Simulation summary

With r2SCAN+U+rVV10, we obtain for the cesium silver chromium chloride CsAgCrCl6 in No. 5 a net spin moment of 0.0 μ_B/atom.
With r2SCAN+rVV10, we obtain for the sodium thallium technetium bromide NaTlTcBr6 in No. 163 a net spin moment of 0.0 μ_B/atom.
With DFT-r2SCAN, we obtain for NiPd4Zn intermetallic in No. 123 a net spin moment of 0.0 μ_B/atom.
With r2SCAN+U, we obtain for the bismuth tungsten oxide Bi3WO7 in No. 5 a net spin moment of 0.0 μ_B/atom.